Calculated properties

DFT (r2SCAN) predicts that a freestanding sheet of germanium phosphide (GeP) [R3m] (3-layer stack) (remark: doubtful) has an ionization energy of 5.10 eV.

WC predicts that the (010) face of Tl2Se5 [C2/m] (d_slab = 12.3 Å) has an ionization energy of 4.60 eV.

BLYP gives the (10-10) face of NiAs-type barium monoxide [P63/mmc] (d_slab = 6.5 Å) an ionization energy of 0.99 eV. As measured, BaO (Fm-3m) has an ionisation energy of 5 eV (photoemission threshold).

hybrid DFT (HSE06) gives the (100) surface of TiSiC2 [P-4m2] (14.3 Å film) an ionization energy of 4.78 eV.

DFT (PBEsol) predicts that the (010) face of Li3AlGa2O6 [Cm] (d_slab = 13.8 Å) has an ionization energy of 5.96 eV.

rVV10 gives the (100) face of Mg2Zn3S5 [I-4m2] (d_slab = 7.7 Å) an ionization energy of 6.32 eV.

DFT (PBEsol) predicts that the (11-20) face of BaVRuO6 [P312] (d_slab = 10.2 Å) (remark: not the ground state) has an ionization energy of 5.44 eV.

HSE03 predicts that a freestanding sheet of TiSn4S5Se5 has an ionization energy of 6.37 eV.

EV93 predicts that a freestanding sheet of Hf3Zr2S4Se6 [Cm] (1L nanosheet) has an ionization energy of 5.48 eV.

DFT (r2SCAN) gives a substitutional Hg impurity at the Cd site (HgCd) in a sheet of cadmium(II) iodide (CdI2) (1 out of 12) an ionization energy of 6.65 eV.

optB86b-vdW gives the (100) surface of In2GaAs2Sb [I-4m2] (10.7 Å film) an ionization energy of 4.66 eV.

DFT (r2SCAN) gives the (100) face of uranium(VI) oxide (UO3) [P212121] (d_slab = 13.0 Å) an ionization energy of 7.18 eV.

PBEsol+D3(BJ) predicts that the (110) face of SrSiAs2 [I-42d] (d_slab = 12.6 Å) has an ionization energy of 4.10 eV.

DFT (PBEsol) predicts that the (001) surface of Pb5SSe4 [I4/m] (12.1 Å film) has an ionization energy of 4.45 eV.

HSE06@PBE predicts that a sheet of Hg4TeSO8 [P2] (2 layers) (remark: doubtful) has an ionization energy of 9.00 eV.

MS1 predicts that a freestanding sheet of germanium monotelluride (GeTe) [R-3m] (1L nanosheet) has an ionization energy of 4.39 eV.

mBEEF gives the (110) surface of Tl5Br4I [C2/m] (8.9 Å film) an ionization energy of 5.91 eV.

hybrid DFT (HSE06) predicts that the (100) surface of Ba2ZnBi2 [Cmc21] (7.3 Å film) has an ionization energy of 3.59 eV.

optPBE-vdW gives a freestanding sheet of Sn3GeS4Se4 an ionization energy of 6.15 eV.

hybrid DFT (HSE06) predicts that a substitutional S impurity at the O site (SO) in a sheet of nickel dioxide (NiO2) (1 out of 24) (remark: doubtful) has an ionization energy of 9.06 eV.

DFT (r2SCAN) predicts that the (100) face of CdHg2STe2 [Cmc21] (d_slab = 13.3 Å) has an ionization energy of 5.54 eV.

TM gives the (010) face of Cd2HgSeTe2 [Cmc21] (d_slab = 7.8 Å) an ionization energy of 5.37 eV.

DFT (r2SCAN) gives the (0001) face of cadmium(II) oxide (CdO) [P63/m] (d_slab = 3.7 Å) an ionization energy of 6.21 eV.

SCAN+rVV10 predicts that a sheet of MnCr2O8 has an ionization energy of 9.11 eV.

optB86b-vdW gives the (110) surface of Ba2SeTe [P4/mmm] (6.8 Å film) an ionization energy of 4.50 eV.

hybrid DFT (HSE06) gives the (010) face of Sr2Bi2O2Te3 [C2/m] (d_slab = 8.5 Å) an ionization energy of 4.65 eV.

hybrid DFT (HSE06) predicts that the (100) face of Tl2MnSiSe4 [I-42m] (d_slab = 7.9 Å) (remark: not the ground state) has an ionization energy of 6.10 eV.

DFT (LDA) gives a freestanding sheet of InGa3Se3S [Pm] (2-layer stack) an ionization energy of 5.64 eV.

HSEsol predicts that the (100) face of Cs4TeHI [I4mm] (d_slab = 5.6 Å) has an ionization energy of 3.27 eV.

rev-vdW-DF2 gives a freestanding sheet of Hf4ZrSe10 [C2/m] (1L nanosheet) an ionization energy of 5.69 eV.

hybrid DFT (HSE06) predicts that the (001) face of LiCaSb [Pnma] (d_slab = 12.3 Å) has an ionization energy of 2.97 eV.

rVV10 predicts that a freestanding sheet of AgHS [Aem2] (4-layer stack) has an ionization energy of 5.41 eV.